Simulation summary

| crystal | symmetry | case | functional | remark | lowest eigenvalue of the saddle-point elastic dipole tensor relative to the orientation-averaged ground state (positive for lattice expansion) [eV] | ΔP$_{2}$ (ΔP$_{1}$ ≤ ΔP$_{2}$ ≤ ΔP$_{3}$), principal values of the saddle-point elastic dipole minus the orientation-averaged ground-state dipole, positive = expansive [eV] | largest principal value of the saddle-point elastic dipole tensor relative to the orientationally averaged ground-state dipole tensor (positive for lattice expansion) [eV] |
|---|---|---|---|---|---|---|---|
| cubic Y$_{2}$O$_{3}$ | #206 | As diffusing interstitially, path: the lowest for long-range travel, charge +3 | DFT (PBEsol) | not checked against measurements | -1.0 | 5.3 | 13.2 |